Calculated properties

- TaV2MoO6 in R3, No. 146: r2SCAN+rVV10 (remark: doubtful: it includes the strain energy of another functional's geometry) energy of mixing from V3MoO6 and Ta3MoO6 in the R3 structure -39.98 meV/atom